amorphous HfO2 with 6.7 OH per 100 Å² of surface, reaction [C4H9S]* + Hf(MeCp)2Me(OMe) → Me* + [C4H9S]Hf(MeCp)2(OMe) (Hf(MeCp)2Me(OMe) = methoxo(methyl)bis(methylcyclopentadienyl)hafnium) at a full inhibitor layer of butanethiol (bound by BuSH + OH* → C4H9S* + H2O; 3.3 per nm²), less one molecule per cell,, in-plane cell area 1.19 nm², pressure of the gas 10 Pa by transition-state theory on rev-vdW-DF2//r2SCAN+rVV10 (remark: not checked against measurements; one patch of a glass that a learned potential made; with estimated vibrations) -> log10 of the rate constant of the reaction from the adsorbed state in s⁻¹ (250 °C) -4.0
alpha-cristobalite SiO2 (101) surface carrying 4.9 × 10¹⁴ single silanols/cm², band of the O-H stretch of hydrogen-bonded OH bonded to Si (one mode per cell) at the reacting site before the step Hf-O-H* + SiH3(NiPr2) → Hf-O-SiH3* + HNiPr2 (earlier: HfCl4 binds at O-H and loses Cl as HCl, then H2O replaces the grafted group's Cl with OH, releasing HCl (three times)), cell area 1.6 nm² by rev-vdW-DF2 (remark: not checked against measurements) -> infrared intensity (per cell, field normal to the surface) 240 km/mol
substitutional Ge at a top-layer Sc site of the Sc-terminated ScSi(010) surface, axes c < a < b by r2SCAN+rVV10 on rescaled rev-vdW-DF2 geometries (remark: the same calculation in rev-vdW-DF2 missed its lab check on pure metals; run without spin, though it may be magnetic; reference state: run without spin, though it may be magnetic) -> segregation energy (from the like site 4.8 Å deep, negative if this site is favored) -1.28 eV
zinc-blende indium(III) arsenide, H(i) defect by r2SCAN+rVV10 -> distance from the H atom to its nearest neighbour, As (charge +1) 1.53 Å
bare Mo(110), H2O adsorbed on a full inhibitor layer of ethanol (bound by EtOH → C2H5O* + ½ H2; 5.9 per nm²), 1.54 nm² cell by r2SCAN+rVV10 (remark: this method missed its lab check on layers' densities and losses; includes a rearrangement of the surface; the reference surface relaxed to a lower form) -> molecular adsorption energy (negative if bound) -0.60 eV
wurtzite beryllia (space group P63mc), Mo(i) defect by DD-RSH-CAM (remark: the guest may have taken a host atom's site) -> distance from the Mo atom to its nearest neighbour, O (charge +6) 1.70 Å, distance from the Mo atom to its nearest neighbour, O (charge +5) 1.68 Å, distance from the Mo atom to its nearest neighbour, O (charge +4) 1.83 Å
Σ59 (7-13)[11-2] symmetric tilt grain boundary in diamond-cubic Si by DFT-r2SCAN -> radius of the largest interstitial hole, to the nearest nucleus 2.69 Å
adsorbate-free rutile-type SnO2(110), ligand transfer O* + Hhfac → O-H* + hfac*, which hands hfac to a top Sn atom (originally bonded to 5 O), 1.29 nm² surface cell by r2SCAN+rVV10 (remark: sensitive to the slab's thickness) -> O-Sn distance at the transition state (a bond that the reaction forms) 2.36 Å, H-O distance at the transition state (a bond that the reaction forms) 2.19 Å, H-O distance at the transition state (a bond that the reaction breaks) 0.99 Å, lower bound on the transition state's imaginary frequency 212 cm-1
AuAl2 (purple gold) (space group Fm-3m), Au–Al vacancy pair by RPBE (remark: the same calculation in r2SCAN missed its lab check on diffusion in compounds) -> effective formation energy (stoichiometric crystal at 300 °C) 2.91 eV
the gas-phase dissociation MoF(OH) → Mo(OH) + F by r2SCAN-D4//ωB97X-D3(BJ) (remark: not checked against measurements) -> bond dissociation energy at 0 K 5.39 eV
gaseous C2HF3, name: trifluoroethylene by CCSD(T)//ωB97X-D3(BJ) (remark: the ion is at best metastable) -> adiabatic electron affinity -0.66 eV
Si0.5Ge0.5(100)-(2×1), with one H on each dimer atom, etch step (*Ge)2(*SiH)GeH + H2O(g) + H2O(g) → (*Ge)2(*SiH)Ge(OH) + H2(g) + H2O(g) (H2O replacing H, with a second H2O as the proton's relay), 1.22 nm² cell by transition-state theory on r2SCAN+rVV10 (remark: this method missed its lab check on barriers; one random arrangement of the alloy) -> log10 of the rate constant of crossing the barrier in s⁻¹ (from the adsorbed state, 25 °C) -15.1, log10 of the rate constant of crossing the barrier in s⁻¹ (from the adsorbed state, 250 °C) -4.3, log10 of the rate constant of crossing the barrier in s⁻¹ (from the adsorbed state, 600 °C) 1.4
alpha-trisilicon tetranitride, Ta(i) defect by G₀W₀@r2SCAN + r2SCAN relaxation energies (remark: a lower state may be missing; spin-orbit coupling matters here, and is left out; less sure for a partly filled d or f shell; the carriers may be the host's own; a charge may not be stable; the host's gap may be too narrow; not converged with the cell's size; not checked against measurements) -> transition level above valence band (-2/-3) 5.97 eV
one titanium atom incorporated on the rhodium sublattice of RhAl at 2.3 Å below the Al/Rh-terminated (110) face by BEEF-vdW on rescaled rev-vdW-DF2 geometries (remark: the same calculation in rev-vdW-DF2 missed its lab check on pure metals) -> substitution energy (Ti taken from solid Ti, Rh returned to solid Rh) 1.58 eV, segregation energy (from the like site 4.3 Å deep, negative if this site is favored) -0.78 eV
zinc blende GaN with Gd on 50% of the cation sites, stress-free, one quasi-random Ga24Gd24N48 cell by HSE06 on r2SCAN+rVV10 geometries (remark: not checked against measurements) -> energy relative to the wurtzite phase 131.1 meV per formula unit
gas-phase ion-pair formation e⁻ + YCl3(SMe2) → YCl3⁻ + Me2S⁺ + e⁻ by B2GP-PLYP-D3(BJ)//ωB97X-D3(BJ) (remark: not checked against measurements) -> thermochemical threshold energy at 0 K 8.39 eV
clean (001) face of TiSi2 in the C54 structure, surface Ti atom (bonded to 8 Si, and to I and Hf of the adsorbate; level with the adsorbate-free surface's top heavy atom; one of 2 alike) beside intact adsorbed HfI4, adsorbed at an areal density of 0.64/nm² by r2SCAN+rVV10 (remark: the thin slab distorts; the surface is metastable, as it has a lower form) -> shortest bond length Ti-Si 2.58 Å, longest bond length Ti-Si 2.88 Å, bond length Ti-I (to the adsorbate) 2.84 Å, bond length Ti-Hf (to the adsorbate) 3.23 Å
Co (space group Fm-3m), Cu on Co's site by DFT-PBEsol (remark: the same calculation in RPBE missed its lab check) -> relaxation volume 0.7 Å³, slope of the formation energy with tensile biaxial strain in the (111) plane -16 meV/%, slope of the formation energy with tensile strain under uniaxial stress along [100] -3 meV/%
the Al vacancy on Al-terminated L12 Al3Zr(110), ideal cut, lowest-energy termination by DFT-r2SCAN (remark: not checked against measurements) -> Vineyard attempt frequency (along [001]) 12 THz, magnitude of the saddle's imaginary frequency (along [001]) 2.3 THz
Ga2O3 (gallia) (space group C2/m), β-Ga2O3 structure, b < c < a, β = 104°, uniaxial tensile stress along [10-1] by RPBE (remark: past the first instability in r2SCAN) -> true tensile stress (at 10% tensile strain) 4.19 GPa
Si substituting for Co at the asymmetric 61.9° grain boundary (1 -5 5)/(-7 -1 1) (Σ17) in fluorite CoSi2, lowest arrangement found, 3.96 antisite atoms per nm² by RPBE (remark: not checked against measurements) -> segregation energy from a substitutional site in bulk CoSi2 (negative if bound) (mean per antisite atom) -0.41 eV
CHCHCC on Al-terminated Al3Ti(110) by optB88-vdW//rev-vdW-DF2 (remark: the same calculation in rev-vdW-DF2 missed its lab check) -> formation energy (against CH4(g) and H2(g)) 5.20 eV
reaction SiH* → H* + Si* on Ni/Si-terminated NiSi(010) (axes b < a < c) by rev-vdW-DF2 (remark: this method missed its lab check) -> activation barrier from the adsorbed reactant 0.12 eV
OSiO adsorbed on Ru(0001) by rev-vdW-DF2 -> net Bader charge on the adsorbate -0.62 e, work function change on adsorption (one adsorbate per 1.02 nm²) 0.23 eV, highest harmonic wavenumber of the adsorbate 897 cm-1